Relaxed structures from a DFT study of a Si dangling bond (backed by two C and one O) near the interface of SiO2 on 3C-SiC(001)

They can include metastable forms and reference structures, such as a clean host or a free molecule. Learned potentials proposed many of the starting structures, and made any amorphous part.

A periodic cell (C156H7O146Si230, charge +1), relaxed in HSE06:
539
Lattice="11.1075 11.1075 0 -11.1075 11.1075 0 -0.1106 0.0159 25.7535" pbc="T T T"
O -0.939 1.254 0.013
O -1.639 7.993 0.041
O -6.163 9.191 0.047
O 4.945 9.196 0.043
O 0.636 10.058 0.028
O -7.664 11.368 0.026
O 3.444 11.373 0.026
O -0.939 12.362 0.015
O -1.635 19.102 0.028
O 0.637 21.166 0.024
Si 0.576 4.376 0.508
Si 3.504 5.709 0.508
Si 0.576 15.485 0.511
Si 3.509 16.818 0.51
Si -3.21 4.886 0.573
Si -5.331 7.923 0.621
Si 5.769 7.92 0.609
Si -2.501 9.246 0.62
Si 8.601 9.241 0.607
Si -3.224 15.991 0.556
Si -8.393 12.66 0.688
Si 2.716 12.665 0.69
Si -1.72 2.439 0.841
Si 1.485 8.866 0.778
Si -0.119 11.215 0.845
Si 10.987 11.213 0.842
Si -4.439 12.109 0.778
Si 6.674 12.111 0.779
Si -1.72 13.549 0.839
Si -5.952 14.463 0.848
Si 5.161 14.464 0.849
Si -0.874 17.959 0.848
Si 1.483 19.972 0.775
Si -0.874 6.851 0.855
Si -6.912 10.287 0.924
Si 4.196 10.291 0.923
C 2.07 5.061 1.579
C -6.497 6.836 1.63
C 4.607 6.836 1.626
C 2.072 16.171 1.579
C -3.907 8.562 1.692
C 7.198 8.558 1.681
C -4.635 15.403 1.749
C -0.458 3.426 1.784
C -2.185 5.933 1.785
C 0.403 7.757 1.832
C -1.402 10.261 1.799
C 9.7 10.258 1.792
C -9.84 12.043 1.784
C 1.27 12.046 1.785
C -7.287 13.628 1.842
C 3.825 13.631 1.843
C -0.459 14.536 1.784
C 6.477 15.405 1.752
C -2.192 17.041 1.769
C 0.401 18.865 1.829
C -8.237 9.44 1.885
C 2.872 9.444 1.886
C -5.601 11.15 1.9
C 5.509 11.152 1.898
C -3.063 12.792 1.869
C 8.046 12.792 1.873
Si 2.919 3.837 2.81
Si -5.575 5.584 2.78
Si 5.53 5.583 2.776
Si 1.272 6.399 2.791
Si -3.073 7.248 2.815
Si -7.35 8.09 2.83
Si 3.758 8.092 2.828
Si 2.922 14.948 2.811
Si 1.271 17.508 2.79
Si -3.075 18.354 2.806
Si 0.417 2.19 2.877
Si -1.317 4.69 2.887
Si -0.508 8.998 2.905
Si -4.727 9.831 2.874
Si 6.382 9.83 2.869
Si -9.041 10.739 2.935
Si 2.069 10.743 2.936
Si -2.228 11.515 2.917
Si 8.88 11.512 2.915
Si 0.418 13.301 2.878
Si -3.857 14.124 2.91
Si 7.253 14.124 2.913
Si -1.322 15.801 2.881
Si -0.511 20.105 2.901
Si -6.451 12.403 2.968
Si 4.66 12.405 2.969
C -0.894 1.296 3.947
C 4.226 4.719 3.882
C -0.021 5.565 3.925
C -4.339 6.427 3.928
C 2.518 7.235 3.93
C -1.791 8.107 3.94
C -6.041 8.955 3.924
C 5.069 8.957 3.92
C -0.894 12.406 3.947
C 4.228 15.829 3.886
C -0.024 16.676 3.922
C -4.34 17.536 3.923
C 2.517 18.342 3.933
C -1.793 19.215 3.936
C 1.674 3.024 3.972
C -2.585 3.859 3.994
C 0.777 9.864 3.98
C -3.48 10.663 4.004
C 7.629 10.662 4.002
C -7.749 11.556 4.019
C 3.362 11.56 4.019
C -5.16 13.279 3.997
C 5.951 13.281 3.999
C 1.675 14.137 3.972
C -2.588 14.968 3.99
C 0.774 20.969 3.979
Si 0.815 4.295 5.041
Si -3.468 5.151 5.032
Si 3.379 5.979 5.012
Si -0.901 6.839 5.014
Si -5.186 7.694 5.028
Si 5.924 7.697 5.024
Si 1.655 8.545 5.015
Si -6.888 10.243 5.042
Si 4.224 10.247 5.04
Si -6.036 14.562 5.029
Si 5.074 14.564 5.032
Si 0.815 15.407 5.041
Si -3.468 16.261 5.029
Si 3.378 17.087 5.017
Si -0.902 17.95 5.014
Si 1.652 19.651 5.018
Si -1.741 2.57 5.053
Si -2.622 9.386 5.056
Si 8.487 9.386 5.055
Si -0.059 11.137 5.057
Si 11.047 11.134 5.058
Si -4.321 11.97 5.062
Si 6.789 11.97 5.063
Si -8.596 12.848 5.069
Si 2.514 12.853 5.069
Si -1.741 13.681 5.052
C -0.464 3.434 6.141
C 2.096 5.142 6.123
C -2.18 5.995 6.124
C -6.464 6.844 6.121
C 4.644 6.845 6.113
C 0.374 7.698 6.106
C -3.905 8.538 6.138
C 7.205 8.541 6.137
C -8.178 9.399 6.123
C 2.933 9.402 6.118
C -1.335 10.257 6.127
C 9.773 10.257 6.131
C -5.609 11.107 6.138
C 5.502 11.111 6.138
C -9.882 11.985 6.147
C 1.227 11.991 6.143
C -3.028 12.823 6.13
C 8.081 12.821 6.136
C -7.309 13.699 6.138
C 3.802 13.704 6.14
C -0.464 14.546 6.138
C -4.751 15.409 6.115
C 6.358 15.408 6.123
C 2.095 16.253 6.128
C -2.18 17.106 6.122
C 0.372 18.809 6.112
Si 0.378 2.151 7.232
Si 2.941 3.864 7.214
Si -1.329 4.714 7.215
Si 5.502 5.574 7.197
Si 1.232 6.425 7.195
Si -3.034 7.27 7.22
Si -7.326 8.123 7.209
Si 3.786 8.127 7.199
Si -0.47 8.982 7.199
Si -4.748 9.828 7.221
Si 6.363 9.832 7.219
Si -9.032 10.691 7.216
Si 2.08 10.697 7.209
Si -2.18 11.538 7.208
Si 8.928 11.536 7.215
Si -6.459 12.4 7.213
Si 4.651 12.405 7.214
Si 0.38 13.265 7.231
Si -3.889 14.115 7.191
Si 7.218 14.112 7.199
Si 2.941 14.976 7.22
Si -1.328 15.826 7.216
Si 5.5 16.679 7.207
Si 1.229 17.535 7.205
Si -3.032 18.381 7.219
Si -0.472 20.091 7.21
C -0.904 1.28 8.314
C 1.66 3.014 8.319
C -2.609 3.846 8.304
C 4.22 4.722 8.288
C -0.043 5.575 8.305
C -4.323 6.408 8.302
C 2.494 7.29 8.287
C -1.737 8.131 8.301
C -6.043 8.978 8.303
C 5.066 8.982 8.295
C 0.795 9.842 8.297
C -3.447 10.68 8.296
C 7.662 10.681 8.305
C -7.755 11.55 8.311
C 3.357 11.558 8.305
C -0.906 12.388 8.301
C -5.16 13.255 8.28
C 5.949 13.256 8.291
C 1.66 14.128 8.319
C -2.611 14.956 8.292
C 4.221 15.832 8.299
C -0.046 16.688 8.311
C -4.326 17.519 8.29
C 2.491 18.398 8.301
C -1.738 19.243 8.31
C 0.794 20.951 8.316
Si 3.351 6.01 9.349
Si -6.015 14.543 9.348
Si -1.761 2.551 9.387
Si 0.805 4.298 9.392
Si -3.474 5.123 9.379
Si -0.882 6.864 9.393
Si -5.181 7.692 9.374
Si 5.93 7.696 9.362
Si 1.641 8.572 9.383
Si -2.577 9.413 9.393
Si 8.527 9.413 9.405
Si -6.901 10.261 9.385
Si 4.21 10.27 9.375
Si -0.061 11.112 9.4
Si 11.042 11.11 9.418
Si -4.291 11.972 9.357
Si 6.815 11.969 9.37
Si -8.598 12.84 9.399
Si 2.507 12.847 9.4
Si -1.758 13.665 9.377
Si 5.089 14.544 9.363
Si 0.802 15.409 9.403
Si -3.471 16.235 9.366
Si 3.343 17.114 9.37
Si -0.888 17.972 9.41
Si 1.635 19.671 9.407
C -2.169 5.982 10.443
C -6.493 6.847 10.449
C 4.618 6.849 10.43
C -3.859 8.531 10.429
C 7.239 8.532 10.434
C -5.582 11.129 10.41
C 5.525 11.123 10.42
C -7.288 13.715 10.449
C -2.192 17.093 10.437
C -0.479 3.412 10.479
C 2.075 5.19 10.473
C 0.38 7.744 10.521
C -8.206 9.416 10.498
C 2.904 9.425 10.473
C -1.312 10.259 10.544
C -9.904 11.989 10.506
C 1.197 11.984 10.477
C -3.012 12.794 10.481
C 8.098 12.793 10.502
C 3.818 13.723 10.459
C -0.489 14.519 10.462
C -4.747 15.363 10.458
C 6.362 15.365 10.482
C 2.072 16.301 10.489
C 0.379 18.848 10.55
C 9.795 10.262 10.567
Si -4.721 9.829 11.447
Si 2.983 3.929 11.499
Si -1.37 4.682 11.505
Si 5.486 5.568 11.484
Si -3.015 7.249 11.522
Si 3.767 8.13 11.518
Si 6.377 9.816 11.464
Si -6.409 12.413 11.488
Si 4.689 12.415 11.488
Si -3.871 14.06 11.546
Si 2.952 15.03 11.536
Si -1.364 15.8 11.501
Si 5.472 16.676 11.513
Si -3.03 18.354 11.531
Si 0.342 2.143 11.595
Si 1.238 6.481 11.589
Si -7.345 8.113 11.555
Si -9.052 10.717 11.583
Si 2.055 10.731 11.558
Si -2.164 11.543 11.646
Si 0.357 13.261 11.581
Si 7.233 14.058 11.565
Si 1.216 17.562 11.64
Si -0.461 9 11.685
Si 8.932 11.534 11.67
Si -0.473 20.097 11.71
C -4.337 6.413 12.531
C -6.006 9.001 12.485
C 5.083 8.98 12.504
C -7.706 11.599 12.526
C 3.398 11.594 12.519
C -4.363 17.516 12.543
C 1.751 3.057 12.596
C -2.621 3.843 12.641
C 4.222 4.755 12.629
C -0.081 5.581 12.603
C -3.482 10.614 12.608
C 7.612 10.604 12.633
C 1.697 14.134 12.556
C -2.639 14.953 12.607
C -0.121 16.651 12.586
C -1.75 8.045 12.73
C -5.125 13.199 12.666
C 5.973 13.202 12.671
C 4.209 15.875 12.681
C -1.775 19.15 12.746
C 2.496 7.314 12.752
C 0.804 9.932 12.806
C -0.927 12.443 12.829
C 2.502 18.397 12.825
C 0.805 21.029 12.836
C -0.916 1.346 12.864
Si 0.701 4.217 13.456
Si -5.122 7.76 13.53
Si -6.855 10.283 13.501
Si 4.236 10.284 13.502
Si -3.627 5.083 13.611
Si 5.92 7.712 13.568
Si -8.405 12.913 13.623
Si 2.669 12.933 13.588
Si -6.011 14.538 13.63
Si 5.081 14.538 13.647
Si 0.778 15.374 13.583
Si -3.624 16.178 13.603
Si -2.747 9.287 13.737
Si -4.472 11.729 13.708
Si 6.611 11.737 13.705
Si 3.556 6.119 13.759
Si -1.166 6.583 13.789
Si 1.857 8.776 13.831
Si 8.314 9.251 13.768
Si -1.683 13.91 13.833
Si -1.16 17.661 13.77
Si -1.676 2.803 13.882
Si 3.617 17.247 13.89
Si 1.868 19.868 13.873
Si -10.896 11.368 13.978
Si 0.2 11.387 13.959
O -6.229 7.037 14.414
O 4.781 6.954 14.445
O -4.008 8.503 14.446
O -7.928 9.549 14.422
O 3.168 9.531 14.419
O -5.775 11.041 14.403
O 5.325 11.028 14.409
O -7.228 13.741 14.425
O 3.861 13.729 14.415
O -0.361 14.62 14.438
O -4.838 15.389 14.414
O 6.288 15.376 14.418
O -2.485 16.953 14.446
O -0.308 3.552 14.466
O -2.478 5.854 14.451
O 7.038 8.468 14.471
O -9.554 12.189 14.482
O 1.555 12.172 14.466
H 1.707 16.01 14.476
H -1.89 9.787 14.799
H 9.135 9.756 14.858
O -3.566 11.723 15.037
O 7.525 11.802 15.018
O 2.763 5.512 15.054
O -0.248 6.546 15.11
O -0.259 17.696 15.096
O -2.559 13.909 15.219
O -2.473 2.817 15.306
O 1.138 8.573 15.257
O 1.187 19.679 15.32
O 3.225 16.813 15.404
O 10.678 11.141 15.463
O -0.428 11.167 15.456
Si 0.454 7.487 16.201
Si -3.211 12.78 16.187
Si 7.895 12.791 16.217
Si 0.451 18.583 16.221
Si 2.588 5.481 16.708
O 1.973 4.01 16.843
Si -0.581 0.701 16.945
H 5.936 9.613 16.929
Si -0.544 11.861 16.929
O 2.112 15.152 16.934
Si 2.671 16.661 16.906
O 0.131 2.147 17.002
H -5.202 9.585 16.96
O -4.546 13.139 17.009
O 6.575 13.185 17.036
O 0.222 13.279 16.971
O 1.511 6.631 17.058
O 1.461 17.714 17.115
O -0.608 8.157 17.165
O 8.949 12.077 17.183
O -2.115 12.167 17.174
O -0.631 19.26 17.165
O 3.809 5.732 17.724
Si 1.122 3.082 17.846
O -5.154 9.575 17.916
O 5.992 9.611 17.885
Si 1.192 14.206 17.851
O -5.239 15.381 17.979
O 5.74 15.382 18
O 6.056 6.963 18.112
O -0.058 10.912 18.135
O 3.719 16.955 18.096
O -0.054 21.979 18.139
O -5.016 6.924 18.194
O -2.85 8.326 18.368
Si -4.988 13.845 18.399
Si 6.089 13.867 18.425
O -2.854 19.408 18.398
Si 5.237 5.647 18.519
Si -1.337 7.875 18.577
Si 6.672 8.362 18.647
O -8.95 13.175 18.552
O 2.17 13.165 18.603
Si -1.337 18.958 18.582
Si -4.425 8.351 18.674
Si 5.228 16.761 18.657
O 0.327 4.092 18.827
O 0.36 15.198 18.82
O -1.285 6.282 18.887
O -1.283 17.366 18.887
O 4.799 13.136 19.116
O -6.322 13.189 19.089
O -3.691 13.797 19.358
O 7.383 13.878 19.39
Si -0.514 10.477 19.631
Si -0.508 21.543 19.637
Si -0.57 5.093 19.725
O -0.601 8.843 19.666
Si -7.832 13.299 19.705
Si 3.297 13.28 19.744
Si -0.544 16.186 19.716
O -0.587 19.912 19.676
O -2 11.028 19.918
O 9.105 10.974 19.904
O 5.316 5.572 20.144
O 6.435 8.57 20.235
O 3.064 3.663 20.315
O -4.621 8.579 20.265
O 5.428 16.627 20.255
O -1.652 4.127 20.437
O 3.144 14.754 20.361
O -1.619 15.201 20.414
Si -2.937 3.189 20.739
O -10.654 11.152 20.719
O 0.457 11.168 20.72
Si -2.935 14.304 20.696
O 0.347 5.929 20.761
O 0.369 17.028 20.753
O 2.014 8.226 20.893
O -4.449 11.128 20.907
O 6.66 11.112 20.893
O -8.258 12.282 20.892
O 2.86 12.274 20.936
O 2.035 19.327 20.892
O -6.789 9.702 21.116
O 4.295 9.713 21.115
Si -2.871 11.405 21.217
Si 8.242 11.367 21.201
Si -5.187 9.717 21.268
Si 5.899 9.711 21.252
O 2.851 5.902 21.461
Si 1.503 6.781 21.469
O 8.546 12.927 21.519
O -3.946 15.242 21.499
O 2.878 17.003 21.47
Si 1.526 17.878 21.462
O -2.604 12.969 21.555
Si -5.24 16.173 21.592
O -3.927 4.037 21.662
Si -9.508 11.66 21.745
Si 5.917 16.122 21.711
Si 3.173 4.365 21.758
Si 1.593 11.66 21.764
Si 3.201 15.472 21.798
Si -8.09 9.116 21.86
Si 3 9.118 21.864
O -6.424 15.315 22.28
O -2.406 10.413 22.436
O 8.693 10.375 22.424
O 4.688 15.324 22.389
O 2.156 10.341 22.49
O -8.928 10.351 22.472
O -4.784 6.253 22.624
O -4.848 17.372 22.572
O 2.144 3.823 22.848
O 6.317 9.439 22.8
O -4.773 9.455 22.819
O 1.019 1.559 22.9
O 1.01 12.664 22.917
O 2.131 14.934 22.851
O 1.11 7.008 23.033
O 1.124 18.109 23.025
O -7.652 8.171 23.099
O 3.446 8.163 23.091
O -2.927 18.882 23.344
O -2.889 7.807 23.356
Si -3.244 9.393 23.385
Si 7.843 9.364 23.372
Si 1.464 2.801 23.87
Si -3.983 6.737 23.915
Si 1.459 13.91 23.877
Si -4.04 17.819 23.88
Si 2.369 7.362 23.991
Si 2.375 18.47 23.989
O 2.967 6.088 24.737
O 2.98 17.201 24.738
O 0.403 3.586 24.819
O 0.397 14.691 24.826
O -3.452 16.66 24.824
O -3.389 5.582 24.854
O 6.039 7.348 24.93
O 8.044 9.848 24.904
O -3.04 9.869 24.919
O -5.03 7.36 24.95
O -8.648 13.478 25.054
O 2.461 13.488 25.059
O 1.976 8.236 25.237
O 1.966 19.34 25.233
H -4.05 11.345 25.439
H 7.078 11.349 25.443
O -2.597 3.56 25.73
O 4.333 4.504 25.744
O -0.225 5.767 25.718
O -5.342 13.326 25.741
O 5.77 13.327 25.742
O -2.593 14.67 25.724
O 4.339 15.614 25.747
O -0.222 16.876 25.715
